Simulation summary

MoBr<sub>4</sub> adsorbate on a Mo/Si-terminated (110) slab of tetragonal MoSi<sub>2</sub>
functional: rev-vdW-DF2
shortest bond from adsorbate Mo to surface Si: 2.50 Å
shortest bond from adsorbate Mo to surface Mo: 3.11 Å
shortest bond from adsorbate Br to surface Mo: 2.66 Å
shortest bond from adsorbate Br to surface Si: 2.89 Å
longest Mo-Br bond length within the adsorbate: 2.66 Å

Mo((CH3)3CN)(N(CH3)2)2 adsorbed on Si-terminated Mo3Si(110)
functional: rev-vdW-DF2
shortest bond from adsorbate Mo to surface Si: 2.44 Å
shortest bond from adsorbate Mo to surface Mo: 3.04 Å
shortest bond from adsorbate N to surface Si: 1.88 Å
C-C bond length within the adsorbate: 1.54 Å
longest Mo-N bond length within the adsorbate: 2.25 Å
longest C-N bond length within the adsorbate: 1.48 Å

MoBr adspecies on the Si termination of Mo<sub>5</sub>Si<sub>3</sub>(110)
functional: rev-vdW-DF2
shortest bond from adsorbate Mo to surface Si: 2.36 Å
shortest bond from adsorbate Mo to surface Mo: 2.81 Å
shortest bond from adsorbate Br to surface Mo: 2.65 Å
Mo-Br bond length within the adsorbate: 2.68 Å

Mo(C<sub>6</sub>H<sub>6</sub>)<sub>2</sub> adsorbed on dehydrated a-SiO<sub>2</sub> with strained, exposed Si sites and a free OH density of 1.4 nm⁻², molecular adsorbate, areal density 0.69 nm⁻²
functional: r2SCAN+rVV10
remark: one small patch, and a learned potential made the glass; the surface is metastable, as it has a lower form
shortest bond from adsorbate Mo to surface Si: 2.96 Å
largest change in Mo-C bond length on adsorption: 0.095 Å
largest change in C-C bond length on adsorption: -0.015 Å

MoO adsorbed on Mo(321) precovered with 16.2 Si per nm², 1.11 nm² cell
functional: rev-vdW-DF2
shortest bond from adsorbate Mo to surface Si: 2.46 Å
shortest bond from adsorbate Mo to surface Mo: 3.25 Å
shortest bond from adsorbate O to surface Si: 1.67 Å
Mo-O bond length within the adsorbate: 1.97 Å